{"compound": "Ag5 F12 In2", "space_group": "C2/m", "method": "r²SCAN", "effective electron mass in the b direction [mₑ]": 12, "conduction-band effective mass at 23° from the normal to the (001) plane [mₑ]": 13}
{"compound": "Bi1 Cr1 O6 Sn1", "space_group": "P42nm", "method": "r²SCAN+U", "m_e* in the ab plane [mₑ]": 0.32, "electron effective mass m_e* along the c direction [mₑ]": 0.34}
{"compound": "Al1 Nb1 O4", "space_group": "C2/m", "method": "r²SCAN", "effective electron mass in the b direction [mₑ]": 0.97, "effective electron mass in the a direction [mₑ]": 3.9}
{"compound": "O12 Tm4 Zr3", "space_group": "P-1", "method": "r²SCAN", "conduction-band effective mass at 13° from [011] [mₑ]": 1.3, "conduction-band effective mass at 17° from [1−11] [mₑ]": 1.6, "electron effective mass in a direction tilted 18 degrees from the a axis [mₑ]": 6.0}